Simulation summary

1. AgCd$_{30}$CmTe$_{24}$S$_{8}$ (space group Cm, #8): r²SCAN+rVV10 ρ$_{calc}$ 5.74 g/cm^3, energy relative to the most stable decomposition products 48 meV per atom, cohesive energy (E$_{coh}$) 2.64 eV per atom
2. DyRuSi$_{2}$ (space group Pbcm, #57): r2SCAN E$_{form}$ -0.90 eV per atom
3. Rh$_{2}$InSn$_{2}$ (space group P$\bar{3}$m1, #164), (0001) facet, slab: large: r2SCAN r²SCAN ΔE$_{ads}$(H) -0.06 eV, r²SCAN ΔE$_{ads}$(S) -0.65 eV, difference in adsorption energies (H minus S) at the r²SCAN level 0.59 eV
4. LuFe2P2 (space group I4/mmm), (103) surface, no spin: r2SCAN vacuum work function 4.05 eV